[DFT-HSE06] K2MoBr4F2 (Fmmm): calculated band gap = 1.89 eV
[DFT-HSE06] Pb3UO6 (Pnma): calculated band gap = 2.85 eV
[DFT-HSE06] CO2 (Pa-3): calculated band gap = 8.73 eV
[DFT-HSE06] BaAg2TeSe4 (I222): calculated band gap = 0.25 eV